Relaxed structures from a DFT study of interstitial N at the C core of the basal 90° Shockley partial in SiC (P63mc)

They can include metastable forms and reference structures, such as a clean host or a free molecule. Learned potentials proposed many of the starting structures, and made any amorphous part.

The defect in the dipole's cell (C448NSi448, charge +1), relaxed in r2SCAN:
897
Lattice="19.5304 -20.1947 -1.4829 17.7455 20.1947 1.5496 0 0 12.3107" pbc="T T T"
Si 5.341 -2.24 -0.056
C 19.093 -17.97 -0.015
Si 20.888 -17.343 -0.008
C 20.978 -15.451 0.009
C 15.685 -15.424 -0.005
Si 17.457 -14.801 0.004
Si 22.769 -14.827 0.018
C 17.498 -12.908 0.02
C 22.812 -12.924 0.034
Si 15.735 -12.277 0.017
Si 21.039 -12.287 0.031
C 10.429 -10.409 0.022
C 15.737 -10.397 0.03
C 21.053 -10.393 0.043
Si 13.965 -9.782 0.028
Si 19.273 -9.762 0.04
C 8.65 -7.94 0.013
C 13.946 -7.903 0.039
Si 10.429 -7.362 0.028
Si 15.704 -7.265 0.047
C 10.429 -5.512 0.039
C 31.809 -5.32 0.033
Si 6.947 -4.838 -0.011
Si 28.179 -4.578 0.037
C 7.047 -2.92 -0.035
C 33.728 -2.814 0.007
C 28.168 -2.604 0.003
Si 31.96 -2.151 -0.014
Si 26.389 -12.32 0.051
C 26.399 -10.403 0.055
Si 24.62 -9.751 0.052
C 19.253 -7.865 0.053
C 24.617 -7.834 0.064
C 29.972 -7.83 0.053
Si 21.026 -7.233 0.061
Si 26.4 -7.18 0.066
C 15.658 -5.381 0.061
C 20.973 -5.341 0.077
C 26.384 -5.259 0.079
Si 12.168 -4.839 0.055
Si 17.407 -4.733 0.071
Si 22.743 -4.694 0.088
C 12.139 -2.957 0.079
C 17.302 -2.84 0.087
C 22.627 -2.8 0.116
Si 10.395 -2.448 0.073
Si 15.519 -2.226 0.082
Si 20.803 -2.188 0.104
Si 26.226 -2.076 0.129
C 15.323 -0.338 0.088
C 20.584 -0.304 0.122
Si 13.534 0.281 0.093
Si 18.783 0.322 0.102
C 10.16 -0.572 0.233
Si 24.049 0.37 0.187
C 25.841 -0.22 0.297
C 8.801 -0.421 0.822
C 29.615 -0.195 1.307
C 2.923 -0.317 1.447
Si 4.746 0.302 1.425
Si 31.403 0.386 1.433
Si 18.235 -17.333 1.524
C 18.323 -15.442 1.541
Si 14.829 -14.776 1.536
Si 20.104 -14.812 1.55
Si 7.768 -7.342 1.548
C 7.785 -5.473 1.542
C 4.439 -2.865 1.486
C 30.994 -2.761 1.537
Si 7.916 -2.492 1.537
Si 2.704 -2.212 1.481
Si 34.66 -2.187 1.539
Si 29.205 -2.052 1.504
C 34.869 -0.292 1.503
Si 36.668 0.334 1.521
C 4.929 2.18 1.47
C 31.58 2.275 1.505
Si 6.771 2.733 1.487
Si 33.352 2.882 1.523
Si 28.164 3.023 1.527
C 6.824 4.648 1.516
C 28.177 4.872 1.543
Si 29.946 5.453 1.543
C 8.635 7.208 1.549
C 12.206 9.773 1.549
Si 10.429 10.434 1.543
C 15.799 12.308 1.535
C 21.104 12.292 1.545
Si 17.582 12.931 1.536
Si 22.875 12.896 1.548
Si 12.239 12.971 1.531
C 17.642 14.824 1.521
C 22.919 14.784 1.534
Si 14.093 15.483 1.513
Si 19.43 15.452 1.521
C 19.549 17.35 1.501
Si 17.801 17.995 1.494
C 23.651 -15.475 1.554
C 25.487 -12.953 1.582
C 14.855 -12.893 1.553
C 20.149 -12.914 1.566
Si 13.091 -12.271 1.552
Si 18.381 -12.284 1.562
Si 23.71 -12.297 1.577
C 13.088 -10.403 1.565
C 18.389 -10.395 1.575
C 23.726 -10.393 1.588
Si 11.314 -9.803 1.565
Si 16.615 -9.767 1.573
Si 21.943 -9.756 1.585
Si 27.291 -9.752 1.596
C 11.305 -7.938 1.574
C 16.592 -7.877 1.586
C 21.93 -7.853 1.598
C 27.296 -7.824 1.602
Si 13.064 -7.305 1.581
Si 18.357 -7.246 1.594
Si 23.709 -7.212 1.605
Si 29.078 -7.174 1.59
C 13.036 -5.433 1.596
C 18.303 -5.358 1.61
C 23.668 -5.313 1.622
C 29.091 -5.24 1.578
Si 9.563 -4.934 1.575
Si 14.775 -4.763 1.604
Si 20.062 -4.716 1.62
Si 30.921 -4.662 1.568
Si 25.448 -4.647 1.628
C 9.596 -3.102 1.593
C 14.694 -2.873 1.621
C 19.945 -2.823 1.64
Si 12.932 -2.28 1.621
Si 18.142 -2.204 1.633
C 12.761 -0.39 1.645
C 17.937 -0.319 1.644
Si 16.132 0.307 1.643
C 10.555 2.077 1.591
C 15.945 2.199 1.619
C 21.251 2.231 1.633
C 26.428 2.392 1.636
Si 12.335 2.788 1.602
Si 17.709 2.837 1.619
Si 22.989 2.879 1.638
C 12.249 4.678 1.581
C 17.618 4.726 1.598
C 22.922 4.765 1.607
Si 8.627 5.275 1.551
Si 14.031 5.336 1.586
Si 19.383 5.367 1.6
Si 24.664 5.435 1.595
C 13.995 7.24 1.57
C 19.341 7.26 1.581
C 24.644 7.307 1.579
C 29.953 7.323 1.56
Si 12.205 7.86 1.562
Si 17.56 7.88 1.575
Si 22.87 7.899 1.58
Si 28.18 7.925 1.563
C 17.551 9.772 1.559
C 22.858 9.774 1.568
Si 15.775 10.406 1.552
Si 21.09 10.402 1.561
Si 26.398 10.386 1.569
C 25.354 -2.747 1.665
Si 23.492 -2.157 1.661
C 23.222 -0.278 1.712
Si 11.013 0.201 1.662
Si 21.424 0.339 1.667
Si 26.622 0.546 1.879
C 8.706 -0.452 2.204
Si 28.828 0.55 2.81
Si 5.299 -2.248 3.03
C 10.011 -0.562 3.02
C 5.519 -0.354 2.978
C 32.23 -0.264 2.985
Si 2.047 0.322 2.991
Si 34.025 0.349 3.035
C 2.227 2.211 3.011
C 29.005 2.397 3.045
Si 4.037 2.827 3.015
Si 5.925 5.326 3.049
C 16.888 17.361 3.034
C 19.093 -17.972 3.063
Si 20.887 -17.345 3.071
C 20.978 -15.453 3.087
C 15.685 -15.425 3.072
Si 17.458 -14.802 3.082
Si 22.768 -14.826 3.095
C 17.498 -12.909 3.098
C 22.813 -12.923 3.111
Si 15.735 -12.277 3.095
Si 21.039 -12.287 3.108
Si 26.387 -12.32 3.127
C 10.428 -10.408 3.1
C 15.737 -10.397 3.108
C 21.053 -10.393 3.12
C 26.399 -10.403 3.132
Si 13.965 -9.78 3.107
Si 19.273 -9.762 3.118
Si 24.619 -9.751 3.13
C 8.649 -7.937 3.091
C 13.946 -7.901 3.12
C 19.254 -7.865 3.131
C 24.617 -7.834 3.141
C 29.971 -7.831 3.13
Si 10.423 -7.347 3.114
Si 15.703 -7.263 3.128
Si 21.026 -7.232 3.139
Si 26.4 -7.181 3.144
C 10.416 -5.487 3.129
C 15.654 -5.379 3.145
C 31.81 -5.32 3.11
Si 6.934 -4.844 3.08
Si 12.158 -4.827 3.133
Si 28.179 -4.578 3.115
C 7.007 -2.943 3.064
C 12.112 -2.945 3.147
C 33.73 -2.814 3.083
C 28.169 -2.604 3.081
Si 10.364 -2.419 3.129
Si 31.961 -2.151 3.063
C 7.646 2.082 3.067
C 34.198 2.239 3.061
Si 9.544 2.666 3.108
Si 30.763 2.945 3.051
C 9.522 4.602 3.096
C 14.937 4.706 3.13
C 20.278 4.74 3.143
C 25.545 4.836 3.135
C 30.809 4.818 3.077
Si 11.318 5.286 3.113
Si 16.713 5.352 3.133
Si 22.033 5.385 3.142
Si 27.3 5.47 3.092
C 11.308 7.209 3.1
C 16.672 7.251 3.115
C 21.997 7.273 3.122
C 27.295 7.333 3.1
Si 9.529 7.858 3.089
Si 14.885 7.87 3.109
Si 20.221 7.886 3.118
Si 25.52 7.918 3.114
C 9.536 9.78 3.082
C 14.881 9.769 3.093
C 20.209 9.772 3.102
C 25.512 9.783 3.109
Si 13.103 10.412 3.086
Si 18.438 10.404 3.095
Si 23.739 10.393 3.104
C 13.125 12.324 3.072
C 18.458 12.301 3.078
C 23.742 12.271 3.091
Si 14.917 12.942 3.071
Si 20.234 12.921 3.08
C 14.972 14.838 3.055
C 20.29 14.812 3.064
Si 22.068 15.429 3.065
Si 16.772 15.464 3.055
C 20.973 -5.341 3.156
C 26.385 -5.259 3.157
Si 17.403 -4.731 3.152
Si 22.743 -4.694 3.166
C 17.292 -2.838 3.171
C 22.627 -2.8 3.195
Si 15.503 -2.224 3.172
Si 20.802 -2.188 3.183
Si 26.227 -2.076 3.207
C 15.282 -0.339 3.196
C 20.584 -0.304 3.202
Si 7.297 0.215 3.182
Si 13.465 0.271 3.217
Si 18.781 0.322 3.185
C 13.249 2.162 3.158
C 18.61 2.215 3.163
C 23.867 2.262 3.183
Si 15.028 2.816 3.154
Si 20.361 2.853 3.166
Si 25.569 2.974 3.172
Si 24.05 0.37 3.265
C 25.842 -0.22 3.374
C 29.617 -0.195 4.384
C 2.868 -0.32 4.54
Si 4.656 0.298 4.544
Si 31.405 0.386 4.51
C 17.99 19.89 4.542
Si 18.235 -17.334 4.604
C 23.646 -15.468 4.635
C 18.324 -15.442 4.619
Si 14.83 -14.776 4.613
Si 20.104 -14.812 4.628
C 14.855 -12.893 4.631
C 20.15 -12.914 4.643
Si 13.09 -12.27 4.63
Si 18.381 -12.284 4.64
C 13.087 -10.402 4.642
Si 11.314 -9.801 4.641
C 11.303 -7.936 4.649
Si 7.77 -7.336 4.626
C 7.782 -5.469 4.62
Si 30.922 -4.662 4.646
C 4.418 -2.873 4.573
C 30.996 -2.761 4.614
Si 7.828 -2.328 4.627
Si 2.686 -2.216 4.566
Si 34.66 -2.187 4.617
Si 29.206 -2.052 4.581
N 7.769 -0.571 4.622
C 34.868 -0.293 4.58
Si 36.666 0.332 4.6
C 4.902 2.184 4.56
C 31.581 2.275 4.583
Si 6.736 2.789 4.584
Si 33.354 2.882 4.601
Si 28.164 3.023 4.605
C 6.806 4.681 4.596
C 28.177 4.872 4.62
Si 8.621 5.274 4.629
Si 29.946 5.453 4.62
C 8.634 7.206 4.626
C 13.988 7.23 4.647
C 29.953 7.324 4.638
Si 12.201 7.856 4.639
Si 28.179 7.926 4.641
C 12.204 9.77 4.626
C 17.55 9.771 4.636
C 22.858 9.775 4.645
Si 10.428 10.432 4.62
Si 15.775 10.405 4.629
Si 21.089 10.401 4.639
Si 26.398 10.389 4.647
C 15.798 12.308 4.612
C 21.101 12.291 4.623
Si 17.581 12.93 4.613
Si 22.872 12.894 4.627
Si 12.239 12.971 4.608
C 17.641 14.824 4.597
C 22.91 14.78 4.612
Si 14.094 15.483 4.59
Si 19.428 15.452 4.598
C 19.546 17.35 4.575
Si 17.798 17.994 4.569
C 25.484 -12.944 4.663
Si 23.708 -12.294 4.655
C 18.389 -10.395 4.653
C 23.725 -10.391 4.665
Si 16.615 -9.767 4.651
Si 21.942 -9.755 4.663
Si 27.291 -9.751 4.673
C 16.593 -7.877 4.664
C 21.93 -7.852 4.676
C 27.296 -7.824 4.679
Si 13.059 -7.298 4.659
Si 18.357 -7.245 4.672
Si 23.709 -7.211 4.682
Si 29.079 -7.175 4.668
C 13.023 -5.422 4.676
C 18.302 -5.357 4.688
C 23.669 -5.313 4.7
C 29.092 -5.24 4.656
Si 9.538 -4.865 4.658
Si 14.759 -4.754 4.683
Si 20.061 -4.715 4.698
Si 25.448 -4.647 4.706
C 9.539 -2.989 4.677
C 14.651 -2.86 4.701
C 19.943 -2.822 4.718
C 25.355 -2.747 4.742
Si 12.863 -2.265 4.705
Si 18.137 -2.202 4.712
Si 23.493 -2.157 4.738
C 12.494 -0.394 4.729
C 17.93 -0.317 4.724
Si 16.119 0.306 4.726
Si 21.426 0.339 4.745
C 10.465 2.059 4.672
C 15.942 2.199 4.697
C 21.252 2.231 4.71
C 26.429 2.392 4.713
Si 12.287 2.746 4.682
Si 17.706 2.837 4.697
Si 22.99 2.879 4.715
C 12.225 4.652 4.659
C 17.616 4.725 4.676
C 22.923 4.765 4.684
Si 14.016 5.321 4.663
Si 19.381 5.366 4.677
Si 24.664 5.436 4.672
C 19.34 7.26 4.658
C 24.644 7.308 4.656
Si 17.559 7.879 4.652
Si 22.87 7.899 4.658
C 23.224 -0.278 4.789
Si 10.532 0.154 4.753
Si 26.623 0.547 4.956
Si 28.829 0.55 5.886
Si 7.243 0.206 6.046
C 19.091 -17.971 6.145
C 15.685 -15.424 6.15
C 6.976 -2.982 6.13
Si 5.284 -2.254 6.122
Si 31.962 -2.151 6.141
C 5.447 -0.352 6.1
C 32.23 -0.264 6.063
Si 2.026 0.322 6.089
Si 34.026 0.348 6.114
C 7.619 2.087 6.101
C 2.219 2.212 6.096
C 34.198 2.238 6.139
C 29.005 2.397 6.122
Si 4.026 2.834 6.104
Si 30.763 2.944 6.128
Si 5.917 5.341 6.134
C 13.124 12.324 6.149
Si 14.916 12.942 6.148
C 14.972 14.838 6.132
C 20.283 14.809 6.143
Si 22.059 15.423 6.148
Si 16.772 15.463 6.133
C 16.887 17.361 6.112
Si 20.884 -17.343 6.155
C 20.976 -15.451 6.167
Si 17.458 -14.802 6.159
Si 22.767 -14.823 6.177
C 17.498 -12.908 6.175
C 22.812 -12.921 6.191
Si 15.735 -12.276 6.173
Si 21.039 -12.286 6.186
Si 26.387 -12.316 6.207
C 10.428 -10.409 6.176
C 15.736 -10.397 6.186
C 21.052 -10.392 6.198
C 26.399 -10.4 6.211
Si 13.965 -9.779 6.184
Si 19.273 -9.761 6.195
Si 24.619 -9.749 6.208
C 8.649 -7.94 6.167
C 13.944 -7.899 6.195
C 19.254 -7.865 6.208
C 24.617 -7.834 6.219
C 29.971 -7.83 6.207
Si 10.418 -7.34 6.181
Si 15.701 -7.26 6.203
Si 21.026 -7.232 6.216
Si 26.4 -7.18 6.221
C 10.406 -5.48 6.191
C 15.65 -5.376 6.219
C 20.974 -5.341 6.233
C 26.385 -5.259 6.234
C 31.81 -5.32 6.188
Si 6.921 -4.849 6.152
Si 12.141 -4.812 6.215
Si 17.399 -4.729 6.227
Si 22.743 -4.694 6.244
Si 28.179 -4.578 6.192
C 12.073 -2.925 6.242
C 17.28 -2.835 6.244
C 33.73 -2.814 6.161
C 28.169 -2.604 6.158
Si 15.483 -2.22 6.241
C 13.23 2.158 6.227
C 18.611 2.215 6.238
Si 9.511 2.662 6.197
Si 15.014 2.81 6.226
Si 20.362 2.853 6.243
Si 25.57 2.974 6.25
C 9.513 4.602 6.181
C 14.931 4.702 6.206
C 20.278 4.74 6.22
C 25.545 4.836 6.212
C 30.809 4.818 6.154
Si 11.312 5.281 6.192
Si 16.709 5.35 6.209
Si 22.033 5.385 6.219
Si 27.3 5.47 6.169
C 11.306 7.207 6.178
C 16.67 7.249 6.192
C 21.997 7.272 6.199
C 27.294 7.332 6.178
Si 9.528 7.858 6.167
Si 14.883 7.868 6.184
Si 20.22 7.885 6.195
Si 25.52 7.918 6.191
C 9.535 9.781 6.159
C 14.881 9.768 6.169
C 20.208 9.771 6.179
C 25.512 9.783 6.186
Si 13.103 10.412 6.162
Si 18.437 10.403 6.172
Si 23.739 10.394 6.182
C 18.455 12.3 6.156
C 23.742 12.272 6.169
Si 20.23 12.919 6.159
C 22.627 -2.8 6.271
Si 10.307 -2.383 6.272
Si 20.802 -2.187 6.259
Si 26.228 -2.076 6.284
C 15.229 -0.337 6.251
C 20.585 -0.303 6.277
Si 13.376 0.265 6.267
Si 18.782 0.323 6.258
Si 24.051 0.371 6.342
C 23.868 2.262 6.261
C 9.828 -0.558 6.507
C 25.844 -0.22 6.452
C 8.251 -0.559 7.323
C 29.616 -0.195 7.461
Si 7.875 -2.39 7.637
C 2.863 -0.318 7.637
Si 4.656 0.305 7.63
Si 31.405 0.386 7.588
C 4.901 2.192 7.643
Si 6.743 2.782 7.642
C 17.976 19.89 7.63
Si 18.233 -17.332 7.683
C 23.648 -15.466 7.716
C 18.323 -15.441 7.697
Si 14.829 -14.776 7.691
Si 20.103 -14.81 7.707
C 14.855 -12.893 7.708
C 20.149 -12.913 7.722
C 25.486 -12.946 7.742
Si 13.09 -12.27 7.707
Si 18.381 -12.283 7.718
Si 23.709 -12.294 7.734
C 13.087 -10.402 7.719
C 18.389 -10.395 7.73
C 23.725 -10.391 7.743
Si 11.313 -9.801 7.715
Si 16.615 -9.766 7.727
Si 21.943 -9.755 7.741
C 11.301 -7.934 7.719
C 16.592 -7.877 7.739
Si 7.766 -7.346 7.703
Si 13.058 -7.297 7.733
Si 18.357 -7.245 7.748
Si 29.079 -7.174 7.746
C 7.779 -5.488 7.693
C 13.023 -5.423 7.748
C 29.092 -5.239 7.734
Si 9.543 -4.91 7.742
Si 30.922 -4.662 7.723
C 4.41 -2.881 7.659
C 30.995 -2.761 7.692
Si 2.684 -2.215 7.652
Si 34.659 -2.187 7.698
Si 29.206 -2.052 7.659
C 34.866 -0.293 7.663
Si 36.663 0.332 7.687
C 31.581 2.275 7.66
Si 33.353 2.882 7.678
Si 28.164 3.023 7.682
C 6.807 4.68 7.67
C 12.234 4.664 7.737
C 28.177 4.872 7.698
Si 8.62 5.28 7.709
Si 14.02 5.327 7.74
Si 24.665 5.436 7.75
Si 29.946 5.453 7.698
C 8.634 7.211 7.705
C 13.991 7.234 7.725
C 19.34 7.259 7.735
C 24.644 7.307 7.733
C 29.953 7.323 7.715
Si 12.203 7.858 7.715
Si 17.559 7.878 7.729
Si 22.87 7.899 7.735
Si 28.179 7.926 7.718
C 12.205 9.772 7.702
C 17.55 9.77 7.713
C 22.857 9.773 7.721
Si 10.428 10.433 7.697
Si 15.774 10.405 7.705
Si 21.088 10.398 7.716
Si 26.398 10.388 7.723
C 15.797 12.307 7.69
C 21.097 12.286 7.7
Si 17.58 12.929 7.691
Si 22.867 12.889 7.705
Si 12.24 12.971 7.686
C 17.638 14.823 7.676
C 22.9 14.766 7.691
Si 19.424 15.45 7.679
Si 14.094 15.483 7.668
C 19.539 17.348 7.661
Si 17.793 17.994 7.652
Si 27.291 -9.75 7.752
C 21.93 -7.853 7.753
C 27.296 -7.823 7.757
Si 23.709 -7.211 7.76
C 18.302 -5.357 7.762
C 23.669 -5.312 7.777
Si 14.76 -4.754 7.759
Si 20.061 -4.715 7.773
Si 25.448 -4.647 7.783
C 9.553 -3.078 7.787
C 14.656 -2.861 7.778
C 19.942 -2.822 7.792
C 25.355 -2.747 7.82
Si 12.873 -2.263 7.787
Si 18.136 -2.202 7.782
Si 23.493 -2.157 7.815
C 12.558 -0.383 7.847
C 17.924 -0.317 7.788
Si 16.109 0.307 7.781
Si 21.428 0.34 7.82
C 10.496 2.081 7.763
C 15.94 2.199 7.766
C 21.253 2.231 7.787
C 26.429 2.392 7.791
Si 12.3 2.764 7.76
Si 17.705 2.837 7.769
Si 22.99 2.879 7.793
C 17.616 4.725 7.752
C 22.923 4.765 7.761
Si 19.381 5.366 7.753
C 23.225 -0.278 7.866
Si 10.678 0.186 7.945
Si 26.623 0.547 8.034
Si 7.475 0.217 8.936
Si 28.829 0.55 8.964
C 5.6 -0.355 9.097
C 32.228 -0.264 9.142
C 19.091 -17.969 9.223
Si 20.885 -17.34 9.231
C 15.685 -15.424 9.227
C 20.977 -15.449 9.245
Si 17.457 -14.801 9.237
C 8.649 -7.943 9.246
Si 6.931 -4.85 9.219
C 7.005 -2.976 9.188
C 33.729 -2.814 9.24
C 28.169 -2.604 9.236
Si 5.322 -2.25 9.174
Si 31.961 -2.151 9.219
Si 2.037 0.324 9.174
Si 34.023 0.349 9.194
C 7.674 2.109 9.153
C 2.223 2.215 9.178
C 34.197 2.239 9.217
C 29.005 2.397 9.2
Si 4.033 2.837 9.181
Si 30.763 2.944 9.206
C 30.809 4.818 9.232
Si 5.922 5.337 9.211
Si 27.3 5.47 9.247
Si 9.53 7.861 9.245
C 9.536 9.783 9.237
C 14.881 9.77 9.246
Si 13.103 10.413 9.24
Si 18.436 10.403 9.25
C 13.124 12.325 9.227
C 18.454 12.299 9.234
C 23.739 12.265 9.246
Si 14.916 12.942 9.226
Si 20.229 12.917 9.236
C 14.971 14.838 9.211
C 20.28 14.806 9.222
Si 22.056 15.419 9.226
Si 16.771 15.463 9.212
C 16.886 17.361 9.195
Si 22.768 -14.823 9.254
C 17.497 -12.908 9.253
C 22.812 -12.921 9.269
Si 15.735 -12.276 9.25
Si 21.039 -12.286 9.264
Si 26.388 -12.318 9.286
C 10.429 -10.409 9.253
C 15.737 -10.397 9.263
C 21.052 -10.392 9.276
C 26.399 -10.402 9.289
Si 13.965 -9.78 9.26
Si 19.273 -9.761 9.273
Si 24.619 -9.75 9.286
C 13.945 -7.902 9.269
C 19.254 -7.865 9.285
C 24.617 -7.834 9.297
C 29.971 -7.83 9.285
Si 10.424 -7.356 9.262
Si 15.703 -7.262 9.279
Si 21.026 -7.232 9.293
Si 26.4 -7.18 9.299
C 10.418 -5.505 9.275
C 15.654 -5.378 9.293
C 20.974 -5.341 9.309
C 26.385 -5.259 9.312
C 31.81 -5.32 9.266
Si 12.15 -4.824 9.291
Si 17.403 -4.73 9.303
Si 22.743 -4.694 9.321
Si 28.179 -4.578 9.27
C 12.098 -2.939 9.322
C 17.292 -2.838 9.319
C 22.627 -2.8 9.348
Si 10.338 -2.408 9.339
Si 15.502 -2.222 9.314
Si 20.803 -2.188 9.334
C 15.279 -0.336 9.326
Si 13.461 0.276 9.342
Si 18.783 0.323 9.327
C 13.255 2.167 9.302
C 18.61 2.215 9.312
C 23.867 2.262 9.339
Si 9.547 2.692 9.27
Si 15.029 2.819 9.301
Si 20.362 2.853 9.319
Si 25.569 2.974 9.327
C 9.527 4.621 9.261
C 14.939 4.709 9.283
C 20.278 4.74 9.297
C 25.545 4.836 9.29
Si 11.322 5.294 9.269
Si 16.714 5.354 9.286
Si 22.033 5.385 9.296
C 11.31 7.215 9.256
C 16.673 7.252 9.27
C 21.997 7.272 9.276
C 27.295 7.332 9.255
Si 14.886 7.871 9.261
Si 20.221 7.885 9.272
Si 25.52 7.918 9.268
C 20.207 9.77 9.257
C 25.512 9.781 9.263
Si 23.738 10.39 9.259
Si 26.227 -2.076 9.362
C 20.585 -0.304 9.35
Si 24.05 0.371 9.42
C 25.843 -0.22 9.53
C 9.923 -0.574 9.596
C 8.344 -0.553 10.32
C 29.615 -0.195 10.54
C 4.443 -2.868 10.729
Si 7.916 -2.377 10.682
Si 2.708 -2.213 10.723
Si 29.205 -2.052 10.737
C 2.934 -0.317 10.697
C 34.865 -0.292 10.74
Si 4.764 0.299 10.664
Si 31.403 0.386 10.666
C 4.935 2.186 10.708
C 31.58 2.275 10.738
Si 6.773 2.774 10.701
C 6.82 4.674 10.746
Si 14.094 15.483 10.746
C 19.542 17.348 10.744
Si 17.796 17.994 10.734
C 17.982 19.891 10.716
Si 18.233 -17.331 10.759
C 23.653 -15.473 10.789
C 18.322 -15.44 10.775
Si 14.829 -14.776 10.769
Si 20.103 -14.81 10.784
C 25.488 -12.955 10.82
C 14.856 -12.893 10.786
C 20.149 -12.913 10.799
Si 13.091 -12.272 10.784
Si 18.381 -12.283 10.796
Si 23.711 -12.298 10.812
C 13.089 -10.405 10.796
C 18.389 -10.395 10.808
C 23.726 -10.393 10.821
Si 11.315 -9.807 10.794
Si 16.615 -9.767 10.805
Si 21.943 -9.757 10.818
Si 27.291 -9.751 10.829
C 11.307 -7.944 10.8
C 16.592 -7.878 10.817
C 21.93 -7.853 10.831
C 27.296 -7.823 10.835
Si 7.768 -7.344 10.781
Si 13.063 -7.305 10.81
Si 18.357 -7.246 10.825
Si 23.709 -7.212 10.838
Si 29.079 -7.174 10.824
C 7.784 -5.479 10.771
C 13.034 -5.432 10.823
C 18.304 -5.358 10.84
C 29.091 -5.239 10.811
Si 9.554 -4.922 10.814
Si 14.771 -4.76 10.835
Si 30.921 -4.662 10.801
C 30.994 -2.761 10.77
Si 34.659 -2.187 10.775
Si 36.662 0.335 10.763
C 10.536 2.079 10.832
C 15.95 2.201 10.844
Si 12.327 2.776 10.835
Si 17.711 2.839 10.847
Si 33.352 2.882 10.756
Si 28.164 3.023 10.76
C 12.245 4.673 10.814
C 17.62 4.728 10.83
C 22.922 4.765 10.839
C 28.177 4.872 10.775
Si 8.63 5.285 10.787
Si 14.029 5.334 10.817
Si 19.384 5.367 10.832
Si 24.664 5.435 10.828
Si 29.946 5.453 10.775
C 8.636 7.214 10.784
C 13.994 7.239 10.803
C 19.342 7.26 10.814
C 24.644 7.307 10.811
C 29.953 7.323 10.793
Si 12.206 7.863 10.793
Si 17.56 7.88 10.807
Si 22.87 7.898 10.813
Si 28.18 7.925 10.795
C 12.206 9.774 10.781
C 17.55 9.771 10.791
C 22.857 9.772 10.8
Si 10.429 10.434 10.776
Si 15.775 10.406 10.784
Si 21.088 10.399 10.794
Si 26.398 10.385 10.802
C 15.798 12.308 10.768
C 21.099 12.286 10.778
Si 17.581 12.93 10.77
Si 22.869 12.889 10.781
Si 12.24 12.971 10.764
C 17.639 14.823 10.755
C 22.906 14.767 10.768
Si 19.426 15.45 10.758
C 23.668 -5.313 10.855
Si 20.063 -4.716 10.851
Si 25.448 -4.647 10.861
C 9.578 -3.09 10.856
C 14.682 -2.867 10.853
C 19.947 -2.823 10.87
C 25.354 -2.747 10.897
Si 12.912 -2.269 10.854
Si 18.145 -2.204 10.859
Si 23.492 -2.157 10.893
C 12.658 -0.382 10.902
C 17.945 -0.318 10.865
C 23.222 -0.278 10.944
Si 16.145 0.308 10.856
Si 21.424 0.339 10.898
C 21.251 2.231 10.865
C 26.428 2.392 10.869
Si 22.989 2.879 10.87
Si 10.828 0.183 10.966
Si 26.622 0.546 11.112
Si 7.541 0.23 11.94
Si 28.828 0.55 12.043
C 5.674 -0.354 12.187
C 32.228 -0.264 12.219
Si 2.059 0.324 12.23
C 7.705 2.101 12.235
C 2.232 2.214 12.247
Si 4.045 2.829 12.248
Si 34.022 0.349 12.27
C 34.196 2.239 12.295
C 29.005 2.397 12.278
Si 9.582 2.693 12.339
Si 30.762 2.945 12.284
C 9.537 4.62 12.335
C 30.809 4.819 12.31
Si 5.929 5.322 12.289
Si 11.329 5.298 12.346
Si 27.3 5.47 12.325
C 11.312 7.217 12.333
C 16.674 7.253 12.348
C 27.295 7.332 12.333
Si 9.531 7.861 12.323
Si 14.888 7.873 12.34
Si 25.52 7.917 12.347
C 9.536 9.783 12.315
C 14.882 9.771 12.325
C 20.208 9.771 12.336
C 25.512 9.781 12.342
Si 13.104 10.414 12.319
Si 18.438 10.404 12.328
Si 23.738 10.391 12.337
C 13.125 12.325 12.305
C 18.457 12.301 12.312
C 23.741 12.268 12.324
Si 14.917 12.942 12.304
Si 20.233 12.92 12.313
C 14.971 14.838 12.289
C 20.29 14.811 12.299
Si 22.069 15.427 12.299
Si 16.771 15.463 12.29
C 16.885 17.361 12.273
C 13.271 2.17 12.381
C 18.61 2.215 12.394
C 23.867 2.262 12.416
Si 15.041 2.823 12.381
Si 20.361 2.853 12.399
Si 25.569 2.974 12.405
C 14.944 4.713 12.362
C 20.278 4.74 12.376
C 25.545 4.836 12.368
Si 16.718 5.356 12.364
Si 22.033 5.385 12.374
C 21.997 7.272 12.355
Si 20.221 7.886 12.351
C 17.996 19.891 13.78
